Calculations on GeSnO$_3$ (space group Amm2) with LAK yield a calculated E$_g$^dir of 3.358 eV.

With PBEsol, we obtain for PbCu$_2$NP (space group P4/mmm) an average DOS within approximately ±0.2 eV of the Fermi level of 0.656 states/eV per atom.

Calculations on a 2D form of WS$_2$ with PBEsol yield an E$_{vac}$ − E$_{VBM}$ of 5.74 eV.

With PBE, we obtain for Ag$_4$I$_3$Cl (space group Pm$\bar{3}$m) a lowest q = 0 optical phonon frequency ν$_{opt}$ (minus sign if imaginary) of -43.16 cm-1.

Calculations on ZrGe$_3$O$_8$ (space group Pm) with PBEsol yield a mass per unit volume of 4.492 g/cm3, an average nearest-neighbour interatomic distance of 1.813 Å, a cell parameter a of 5.068 Å, a cell parameter along the b axis of 3.779 Å, a c-axis lattice parameter of 8.438 Å and a lattice angle β of the conventional cell of 90.91 °.

Calculations on TiAl$_2$PbO$_6$ (space group P4/mmm) with PBEsol yield a formation energy of -2.31 eV/atom.

Calculations on Ni$_3$Co$_3$FePt (space group P4mm) ((001) biaxial strain, ε = -1%) with EAM (force field) yield a strain energy of 0.949 meV per atom and a mean in-plane stress σ$_∥$ (positive = tensile) of -1.395 GPa.

With PBEsol, we obtain for W$_2$AgLaO$_8$ (space group C2/m) ((001) biaxial strain, ε = -1%) a cell parameter a of 10.20 Å, a cell parameter along the b axis of 11.02 Å, a c-axis lattice parameter of 7.333 Å, a mass per unit volume of 7.620 g/cm3, an average nearest-neighbour interatomic distance of 1.925 Å and a shortest O–neighbor distance in the first coordination shell of 1.779 Å.